Simulation summary

HSE06 hybrid DFT predicts that monoclinic Co4CdInGe4 (C2/m) has a formation energy of 0.24 eV/atom. PET-OMAD-S (machine-learned potential) gives monoclinic In2SSe2 (Cc) a formation energy of -0.50 eV/atom. HSE06 hybrid DFT predicts that monoclinic InGaB3As5 (Cm) (remark: doubtful: it includes the strain energy of another functional's geometry) has a formation energy of -0.01 eV/atom. RPA@r²SCAN gives orthorhombic PtPd3 (Cmmm) a formation energy of -0.06 eV/atom.